Relaxed structures from a DFT study of Ru(EtCp)2 adsorbed on amorphous Al2O3 with 7.2 F per nm²

They can include metastable forms and reference structures, such as a clean host or a free molecule. Learned potentials proposed many of the starting structures, and made any amorphous part.

A slab (Al72C14F16H30O106Ru), relaxed in r2SCAN+rVV10 with the first 104 atoms held:
239
Lattice="14.9465 0 0 -0.4733 14.8365 0 0 0 35" pbc="T T F"
H 10.179 3.767 5
H 2.469 11.185 5
H 1.038 0.044 5.199
H 8.275 7.462 5.199
H 3.041 3.541 5.731
H 10.277 10.959 5.731
O 0.355 0.411 5.761
O 10.582 3.503 5.829
O 7.592 7.829 5.761
O 2.872 10.921 5.829
H 12.92 3.476 6.071
H 5.21 10.895 6.071
O 3.419 3.941 6.52
O 10.655 11.36 6.52
H 5.532 0.909 6.611
H 12.769 8.327 6.611
O 12.959 4.206 6.703
H 6.51 6.627 6.696
O 5.249 11.624 6.703
H 13.746 14.045 6.696
O 0.907 3.279 6.923
O 9.609 5.759 6.856
O 8.144 10.697 6.923
O 1.899 13.177 6.856
O 2.869 1.349 7.008
O 5.553 1.782 7.013
O 10.105 8.767 7.008
O 12.79 9.2 7.013
O 9.796 0.95 7.106
Al 0.861 1.464 7.097
Al 9.611 2.621 7.104
O 7.967 3.343 7.13
Al 11.228 4.802 7.081
O 2.086 8.368 7.106
Al 8.097 8.883 7.097
Al 1.901 10.039 7.104
O 0.257 10.761 7.13
Al 3.518 12.22 7.081
O 6.423 5.827 7.281
O 13.659 13.245 7.281
Al 8.091 5.105 7.485
Al 0.382 12.523 7.485
Al 4.02 2.601 7.626
O 11.853 6.381 7.639
Al 11.257 10.019 7.626
O 4.143 13.8 7.639
O 14.057 1.818 7.656
O 6.348 9.236 7.656
Al 2.06 4.405 7.78
Al 10.14 7.227 7.85
Al 9.296 11.824 7.78
Al 2.43 14.646 7.85
Al 14.329 3.701 7.858
Al 6.62 11.12 7.858
O 3.364 5.818 8.201
O 10.601 13.236 8.201
Al 6.812 2.434 8.336
O 10.482 3.667 8.326
Al 14.049 9.853 8.336
O 2.772 11.086 8.326
Al 10.332 0.011 8.432
O 1.192 0.202 8.424
Al 2.622 7.429 8.432
O 8.428 7.62 8.424
O 5.396 3.583 8.509
O 0.506 5.039 8.528
Al 5.085 5.312 8.5
O 12.633 11.001 8.509
O 7.743 12.458 8.528
Al 12.322 12.73 8.5
O 2.82 3.28 8.972
O 10.057 10.698 8.972
Al 12.64 7.015 9.114
Al 4.93 14.433 9.114
O 6.635 0.832 9.174
Al 13.199 1.683 9.16
O 8.344 5.219 9.245
O 13.872 8.251 9.174
Al 5.489 9.102 9.16
O 0.634 12.637 9.245
O 11.574 0.961 9.329
O 3.864 8.38 9.329
O 13.266 3.426 9.36
O 5.556 10.844 9.36
O 3.74 0.205 9.503
O 10.977 7.623 9.503
O 8.234 2.634 9.619
O 0.524 10.053 9.619
Al 7.493 6.851 9.739
O 1.411 7.275 9.674
Al -0.216 14.27 9.739
O 8.648 14.694 9.674
Al 9.451 3.925 9.782
Al 1.741 11.344 9.782
O 5.783 6.028 9.955
O 13.02 13.446 9.955
O 13.334 5.786 10.122
O 5.624 13.205 10.122
Al 0.323 5.853 10.183
Al 7.559 13.271 10.183
O 14.385 0.993 10.252
O 6.675 8.411 10.252
Al 7.978 1.094 10.604
Al 0.268 8.512 10.604
Al 2.639 3.569 10.683
Al 12.522 4.33 10.688
Al 9.874 10.992 10.683
Al 4.819 11.75 10.709
O 10.738 4.416 10.886
O 3.028 11.833 10.886
Al 2.878 0.309 11.044
Al 11.033 0.938 11.044
Al 10.113 7.735 11.043
Al 3.321 8.363 11.042
O 1.095 4.445 11.21
O 8.532 6.928 11.228
O 8.334 11.865 11.207
O 0.82 14.348 11.226
O 9.537 1.721 11.524
O 2.739 2.004 11.472
O 1.821 9.129 11.53
O 9.979 9.427 11.472
O 7.221 14.535 11.644
O 12.345 2.01 11.663
O 3.965 4.274 11.661
Al 5.169 5.696 11.685
O -0.033 7.12 11.651
O 4.633 9.427 11.652
O 11.204 11.696 11.662
Al 12.416 13.11 11.688
Al 13.984 1.246 11.906
Al 6.263 8.664 11.902
O 3.694 6.901 11.978
O 10.939 14.32 11.991
O 11.175 6.814 12.109
O 3.463 14.23 12.109
O 5.378 1.938 12.303
O 6.647 4.78 12.324
O 12.604 9.355 12.317
O 13.892 12.19 12.334
O 12.678 4.55 12.508
O 4.975 11.961 12.521
O 6.18 7.085 12.587
O 13.427 14.503 12.589
Al 10.839 5.01 12.695
Al 3.173 12.433 12.715
Al 7.773 6.263 12.75
Al 0.079 13.674 12.751
Al 3.723 2.816 12.94
F 9.078 5.012 12.924
O 6.687 9.978 12.944
Al 10.949 10.244 12.945
F 1.388 12.433 12.927
O 14.385 2.577 12.953
Al 6.375 3.208 13.044
Al 0.688 3.861 12.96
Al 7.904 11.28 12.954
Al 13.613 10.618 13.057
Al 4.872 0.448 13.198
Al 12.091 7.88 13.217
Al 9.397 2.156 13.261
Al 1.691 9.576 13.269
Al 4.792 10.278 13.346
Al 12.498 2.833 13.371
Al 0.208 7.038 13.388
Al 7.437 14.41 13.382
O 10.746 3.236 13.475
O 3.031 10.652 13.48
O 7.773 2.439 13.586
O 0.047 9.793 13.576
O 2.08 3.132 13.685
Al 3.438 7.186 13.723
O 9.303 10.553 13.684
Al 10.659 14.601 13.731
O 9.482 0.393 13.849
O 0.044 5.284 13.781
O 7.28 12.682 13.798
O 1.784 7.807 13.862
O 8.661 7.204 14.045
O 13.483 7.166 14.027
O 0.959 14.619 14.042
O 5.786 14.598 13.996
O 3.681 1.359 14.083
F 4.997 3.636 14.063
Al 13.147 5.396 14.117
O 10.904 8.786 14.093
F 12.227 11.068 14.062
F 12.138 1.17 14.172
F 4.433 8.586 14.151
O 11.317 5.75 14.371
Al 5.463 12.853 14.423
O 3.603 13.166 14.398
F 3.818 5.889 14.642
Al 1.993 1.47 14.665
Al 9.217 8.896 14.671
F 11.014 13.33 14.696
F 13.02 3.776 14.863
F 5.298 11.1 14.862
Al 9.786 6.263 15.138
Al 2.07 13.68 15.141
F 0.825 2.008 15.722
F 9.016 4.971 15.83
F 8.088 9.465 15.762
F 1.299 12.404 15.855
H 8.085 1.966 15.958
F 2.73 0.228 16.142
F 9.956 7.641 16.142
H 7.358 11.71 16.538
C 6.999 12.72 16.681
C 5.596 13.137 16.7
H 8.864 13.943 16.734
H 4.752 12.471 16.839
C 7.784 13.908 16.768
C 7.393 0.211 16.911
H 5.911 2.627 16.933
C 5.574 14.573 16.912
H 5.155 0.341 16.968
C 7.842 1.637 16.974
H 8.774 1.688 17.545
C 6.811 2.595 17.552
H 7.218 3.606 17.589
H 9.522 12.065 18.428
H 6.516 2.295 18.56
Ru 6.595 13.65 18.573
H 10.986 12.041 19.418
C 9.897 12.033 19.453
H 9.587 11.082 19.889
H 9.784 14.149 19.866
H 7.158 11.221 20.084
C 6.93 12.266 20.224
H 4.692 12.273 20.313
C 5.62 12.823 20.344
C 9.376 13.215 20.261
C 7.884 13.331 20.297
H 8.048 0.698 20.549
C 5.75 14.234 20.498
C 7.142 14.548 20.462
H 5.412 0.102 20.606
H 9.74 13.137 21.293

A slab (Al72C14F16H30O106Ru), relaxed in r2SCAN+rVV10 with the first 104 atoms held:
239
Lattice="14.9465 0 0 -0.4733 14.8365 0 0 0 35" pbc="T T F"
H 10.179 3.767 5
H 2.469 11.185 5
H 1.038 0.044 5.199
H 8.275 7.462 5.199
H 3.041 3.541 5.731
H 10.277 10.959 5.731
O 0.355 0.411 5.761
O 10.582 3.503 5.829
O 7.592 7.829 5.761
O 2.872 10.921 5.829
H 12.92 3.476 6.071
H 5.21 10.895 6.071
O 3.419 3.941 6.52
O 10.655 11.36 6.52
H 5.532 0.909 6.611
H 12.769 8.327 6.611
O 12.959 4.206 6.703
H 6.51 6.627 6.696
O 5.249 11.624 6.703
H 13.746 14.045 6.696
O 0.907 3.279 6.923
O 9.609 5.759 6.856
O 8.144 10.697 6.923
O 1.899 13.177 6.856
O 2.869 1.349 7.008
O 5.553 1.782 7.013
O 10.105 8.767 7.008
O 12.79 9.2 7.013
O 9.796 0.95 7.106
Al 0.861 1.464 7.097
Al 9.611 2.621 7.104
O 7.967 3.343 7.13
Al 11.228 4.802 7.081
O 2.086 8.368 7.106
Al 8.097 8.883 7.097
Al 1.901 10.039 7.104
O 0.257 10.761 7.13
Al 3.518 12.22 7.081
O 6.423 5.827 7.281
O 13.659 13.245 7.281
Al 8.091 5.105 7.485
Al 0.382 12.523 7.485
Al 4.02 2.601 7.626
O 11.853 6.381 7.639
Al 11.257 10.019 7.626
O 4.143 13.8 7.639
O 14.057 1.818 7.656
O 6.348 9.236 7.656
Al 2.06 4.405 7.78
Al 10.14 7.227 7.85
Al 9.296 11.824 7.78
Al 2.43 14.646 7.85
Al 14.329 3.701 7.858
Al 6.62 11.12 7.858
O 3.364 5.818 8.201
O 10.601 13.236 8.201
Al 6.812 2.434 8.336
O 10.482 3.667 8.326
Al 14.049 9.853 8.336
O 2.772 11.086 8.326
Al 10.332 0.011 8.432
O 1.192 0.202 8.424
Al 2.622 7.429 8.432
O 8.428 7.62 8.424
O 5.396 3.583 8.509
O 0.506 5.039 8.528
Al 5.085 5.312 8.5
O 12.633 11.001 8.509
O 7.743 12.458 8.528
Al 12.322 12.73 8.5
O 2.82 3.28 8.972
O 10.057 10.698 8.972
Al 12.64 7.015 9.114
Al 4.93 14.433 9.114
O 6.635 0.832 9.174
Al 13.199 1.683 9.16
O 8.344 5.219 9.245
O 13.872 8.251 9.174
Al 5.489 9.102 9.16
O 0.634 12.637 9.245
O 11.574 0.961 9.329
O 3.864 8.38 9.329
O 13.266 3.426 9.36
O 5.556 10.844 9.36
O 3.74 0.205 9.503
O 10.977 7.623 9.503
O 8.234 2.634 9.619
O 0.524 10.053 9.619
Al 7.493 6.851 9.739
O 1.411 7.275 9.674
Al -0.216 14.27 9.739
O 8.648 14.694 9.674
Al 9.451 3.925 9.782
Al 1.741 11.344 9.782
O 5.783 6.028 9.955
O 13.02 13.446 9.955
O 13.334 5.786 10.122
O 5.624 13.205 10.122
Al 0.323 5.853 10.183
Al 7.559 13.271 10.183
O 14.385 0.993 10.252
O 6.675 8.411 10.252
Al 7.978 1.094 10.604
Al 0.268 8.512 10.604
Al 2.639 3.568 10.683
Al 12.523 4.329 10.689
Al 9.871 10.993 10.684
Al 4.818 11.751 10.708
O 10.739 4.413 10.886
O 3.028 11.833 10.885
Al 2.877 0.308 11.044
Al 11.029 0.952 11.038
Al 10.111 7.735 11.043
Al 3.323 8.357 11.041
O 1.096 4.445 11.21
O 8.531 6.926 11.229
O 8.332 11.867 11.215
O 0.818 14.348 11.226
O 9.532 1.722 11.533
O 2.74 2.003 11.47
O 1.823 9.125 11.526
O 9.971 9.427 11.475
O -0.034 7.12 11.649
O 7.224 14.533 11.649
O 12.345 2.018 11.66
O 3.967 4.272 11.659
Al 5.173 5.689 11.687
O 4.635 9.421 11.651
O 11.2 11.696 11.668
Al 12.413 13.113 11.69
Al 13.983 1.25 11.905
Al 6.267 8.661 11.904
O 3.696 6.896 11.978
O 10.938 14.329 11.964
O 11.174 6.811 12.105
O 3.463 14.227 12.106
O 5.386 1.937 12.301
O 6.651 4.772 12.33
O 12.601 9.352 12.307
O 13.887 12.19 12.338
O 12.679 4.552 12.508
O 4.977 11.958 12.518
O 6.182 7.081 12.587
O 13.425 14.506 12.586
Al 10.839 5.009 12.695
Al 3.173 12.433 12.715
Al 7.775 6.258 12.752
Al 0.076 13.675 12.751
Al 3.727 2.815 12.938
F 9.079 5.008 12.923
O 6.689 9.977 12.947
Al 10.948 10.24 12.944
F 1.386 12.435 12.928
O 14.386 2.58 12.951
Al 0.691 3.862 12.961
Al 13.611 10.612 13.049
Al 7.902 11.283 12.965
Al 6.383 3.199 13.057
Al 4.873 0.446 13.192
Al 12.092 7.877 13.211
Al 9.398 2.15 13.277
Al 1.691 9.572 13.263
Al 4.785 10.274 13.336
Al 12.501 2.838 13.37
Al 0.208 7.04 13.387
Al 7.437 14.412 13.389
O 10.747 3.234 13.477
O 3.026 10.651 13.471
O 7.772 2.416 13.609
O 0.044 9.783 13.563
O 2.083 3.133 13.684
Al 3.438 7.181 13.722
O 9.304 10.555 13.695
Al 10.68 14.609 13.703
O 0.045 5.285 13.78
O 7.286 12.684 13.83
O 9.498 0.377 13.859
O 1.784 7.805 13.861
O 8.662 7.2 14.047
O 13.483 7.167 14.026
O 0.956 14.621 14.041
O 5.781 14.593 13.998
O 3.681 1.356 14.074
F 4.997 3.633 14.062
Al 13.148 5.398 14.117
F 4.43 8.583 14.147
O 10.901 8.78 14.086
F 12.234 11.038 14.071
F 12.146 1.176 14.168
O 11.32 5.75 14.368
Al 5.462 12.846 14.435
O 3.601 13.162 14.399
F 3.817 5.886 14.644
F 11.157 13.312 14.577
Al 1.997 1.47 14.666
Al 9.219 8.888 14.671
F 13.023 3.779 14.863
F 5.271 11.087 14.853
Al 9.791 6.261 15.138
Al 2.067 13.682 15.138
F 0.825 2.009 15.719
F 9.025 4.969 15.829
F 8.097 9.446 15.777
F 1.297 12.409 15.86
H 9.703 12.339 16.032
F 2.736 0.231 16.135
F 9.965 7.639 16.141
H 6.889 11.175 16.732
C 5.662 13.09 16.683
H 5.924 0.499 16.826
C 6.849 12.249 16.834
H 4.641 12.735 16.784
C 6.088 14.467 16.878
C 9.395 12.627 17.042
C 7.979 13.101 16.981
C 7.506 14.457 17.006
H 10.402 14.553 16.984
H 8.596 0.498 17.127
H 9.428 11.707 17.631
H 11.38 13.248 17.631
C 10.369 13.653 17.602
H 10.084 13.957 18.612
Ru 6.576 13.352 18.653
H 8.034 10.278 18.878
C 8.33 10.179 19.924
H 9.244 9.587 19.962
H 9.404 12.044 20.119
H 5.623 11.07 20.182
H 4.112 13.3 20.218
C 5.988 12.076 20.309
C 5.184 13.261 20.33
H 7.551 9.614 20.439
C 7.358 12.453 20.481
C 6.048 14.377 20.514
H 6.221 0.575 20.561
C 8.542 11.543 20.57
C 7.385 13.883 20.592
H 8.275 14.481 20.722
H 8.794 11.409 21.629

A slab (Al72C14F16H30O106Ru), relaxed in r2SCAN+rVV10 with the first 104 atoms held:
239
Lattice="14.9465 0 0 -0.4733 14.8365 0 0 0 35" pbc="T T F"
H 10.179 3.767 5
H 2.469 11.185 5
H 1.038 0.044 5.199
H 8.275 7.462 5.199
H 3.041 3.541 5.731
H 10.277 10.959 5.731
O 0.355 0.411 5.761
O 10.582 3.503 5.829
O 7.592 7.829 5.761
O 2.872 10.921 5.829
H 12.92 3.476 6.071
H 5.21 10.895 6.071
O 3.419 3.941 6.52
O 10.655 11.36 6.52
H 5.532 0.909 6.611
H 12.769 8.327 6.611
O 12.959 4.206 6.703
H 6.51 6.627 6.696
O 5.249 11.624 6.703
H 13.746 14.045 6.696
O 0.907 3.279 6.923
O 9.609 5.759 6.856
O 8.144 10.697 6.923
O 1.899 13.177 6.856
O 2.869 1.349 7.008
O 5.553 1.782 7.013
O 10.105 8.767 7.008
O 12.79 9.2 7.013
O 9.796 0.95 7.106
Al 0.861 1.464 7.097
Al 9.611 2.621 7.104
O 7.967 3.343 7.13
Al 11.228 4.802 7.081
O 2.086 8.368 7.106
Al 8.097 8.883 7.097
Al 1.901 10.039 7.104
O 0.257 10.761 7.13
Al 3.518 12.22 7.081
O 6.423 5.827 7.281
O 13.659 13.245 7.281
Al 8.091 5.105 7.485
Al 0.382 12.523 7.485
Al 4.02 2.601 7.626
O 11.853 6.381 7.639
Al 11.257 10.019 7.626
O 4.143 13.8 7.639
O 14.057 1.818 7.656
O 6.348 9.236 7.656
Al 2.06 4.405 7.78
Al 10.14 7.227 7.85
Al 9.296 11.824 7.78
Al 2.43 14.646 7.85
Al 14.329 3.701 7.858
Al 6.62 11.12 7.858
O 3.364 5.818 8.201
O 10.601 13.236 8.201
Al 6.812 2.434 8.336
O 10.482 3.667 8.326
Al 14.049 9.853 8.336
O 2.772 11.086 8.326
Al 10.332 0.011 8.432
O 1.192 0.202 8.424
Al 2.622 7.429 8.432
O 8.428 7.62 8.424
O 5.396 3.583 8.509
O 0.506 5.039 8.528
Al 5.085 5.312 8.5
O 12.633 11.001 8.509
O 7.743 12.458 8.528
Al 12.322 12.73 8.5
O 2.82 3.28 8.972
O 10.057 10.698 8.972
Al 12.64 7.015 9.114
Al 4.93 14.433 9.114
O 6.635 0.832 9.174
Al 13.199 1.683 9.16
O 8.344 5.219 9.245
O 13.872 8.251 9.174
Al 5.489 9.102 9.16
O 0.634 12.637 9.245
O 11.574 0.961 9.329
O 3.864 8.38 9.329
O 13.266 3.426 9.36
O 5.556 10.844 9.36
O 3.74 0.205 9.503
O 10.977 7.623 9.503
O 8.234 2.634 9.619
O 0.524 10.053 9.619
Al 7.493 6.851 9.739
O 1.411 7.275 9.674
Al -0.216 14.27 9.739
O 8.648 14.694 9.674
Al 9.451 3.925 9.782
Al 1.741 11.344 9.782
O 5.783 6.028 9.955
O 13.02 13.446 9.955
O 13.334 5.786 10.122
O 5.624 13.205 10.122
Al 0.323 5.853 10.183
Al 7.559 13.271 10.183
O 14.385 0.993 10.252
O 6.675 8.411 10.252
Al 7.978 1.094 10.604
Al 0.268 8.512 10.604
Al 2.635 3.573 10.684
Al 12.529 4.329 10.702
Al 9.871 10.99 10.683
Al 4.813 11.747 10.691
O 10.743 4.408 10.886
O 3.03 11.834 10.884
Al 2.875 0.317 11.043
Al 11.035 0.948 11.043
Al 10.106 7.733 11.04
Al 3.332 8.358 11.043
O 1.095 4.45 11.212
O 8.528 6.924 11.223
O 8.33 11.867 11.212
O 0.822 14.346 11.223
O 9.536 1.715 11.528
O 2.732 2.008 11.474
O 1.839 9.137 11.514
O 9.955 9.426 11.475
O -0.026 7.12 11.648
O 12.347 2.019 11.656
O 3.963 4.276 11.663
Al 5.172 5.694 11.691
O 4.639 9.435 11.661
O 11.196 11.696 11.663
Al 12.404 13.118 11.685
O 7.206 14.541 11.651
Al 13.984 1.253 11.903
Al 6.275 8.669 11.906
O 3.705 6.905 11.986
O 10.935 14.326 11.983
O 11.164 6.806 12.1
O 3.464 14.229 12.104
O 5.362 1.932 12.31
O 6.645 4.77 12.335
O 12.581 9.352 12.289
O 13.879 12.199 12.317
O 12.681 4.558 12.526
O 4.967 11.971 12.509
O 6.19 7.087 12.585
O 13.421 14.51 12.586
Al 10.849 5.01 12.7
Al 7.779 6.25 12.746
Al 3.127 12.428 12.693
Al 0.065 13.677 12.745
O 14.391 2.581 12.942
Al 3.712 2.824 12.948
F 9.078 4.99 12.902
O 6.675 10.001 12.949
Al 10.944 10.236 12.948
F 1.363 12.416 12.905
Al 0.68 3.872 12.966
Al 13.598 10.617 13.008
Al 7.923 11.283 12.966
Al 6.372 3.193 13.052
Al 4.85 0.458 13.214
Al 12.085 7.871 13.195
Al 9.402 2.155 13.267
Al 1.696 9.568 13.252
Al 12.501 2.843 13.364
Al 0.2 7.034 13.389
Al 4.79 10.253 13.374
Al 7.442 14.463 13.39
O 10.744 3.234 13.476
O 0.043 9.793 13.488
O 3.035 10.656 13.477
O 7.754 2.36 13.558
O 2.073 3.141 13.691
Al 3.433 7.182 13.732
O 9.312 10.558 13.702
Al 10.678 14.604 13.728
O 0.043 5.287 13.799
O 1.784 7.81 13.844
O 7.281 12.708 13.783
O 9.499 0.389 13.864
O 8.672 7.183 14.028
O 13.473 7.174 14.002
O 0.96 14.615 14.024
O 5.771 14.587 14.026
O 3.659 1.362 14.087
F 4.996 3.628 14.066
O 10.898 8.772 14.081
F 12.241 11.046 14.053
Al 5.436 12.817 14.118
F 12.148 1.171 14.161
Al 13.146 5.403 14.214
F 4.434 8.591 14.168
O 11.308 5.748 14.38
O 3.608 13.172 14.367
F 3.827 5.88 14.634
F 11.078 13.311 14.646
Al 1.971 1.473 14.667
Al 9.213 8.878 14.677
F 13.014 3.732 14.859
F 5.31 11.199 14.864
Al 9.775 6.254 15.137
Al 2.078 13.691 15.128
F 0.77 1.998 15.692
H 14.474 9.135 15.657
F 7.968 9.387 15.66
F 9.016 4.958 15.824
F 1.298 12.395 15.796
F 2.698 0.235 16.133
H 14.046 5.798 16.149
F 9.921 7.648 16.133
H 11.588 9.986 16.482
C -0.024 8.873 16.602
H 1.895 10.037 16.593
H 12.427 7.744 16.701
H 10.984 11.63 16.672
H 12.429 5.254 16.779
H 9.892 10.274 16.945
C 13.344 5.807 17.003
H 13.259 12.227 17.023
C 1.236 9.34 17.093
C 10.922 10.617 17.073
C 13.067 7.247 17.434
C 14.331 8.026 17.597
H 13.883 5.241 17.765
C 13.508 11.88 18.014
H 0.579 12.781 18.35
H 12.506 7.23 18.373
C 1.432 8.778 18.392
Ru 14.592 10.03 18.406
C 11.3 10.568 18.547
C 0.295 7.97 18.702
C -0.235 12.179 18.721
C 12.691 11.038 18.837
H 11.175 9.552 18.933
H 2.287 8.939 19.03
H 10.602 11.194 19.117
H 0.146 7.407 19.612
C -0.295 11.522 19.988
C 13.411 10.817 20.056
H 0.463 11.551 20.755
H 13.061 10.227 20.89
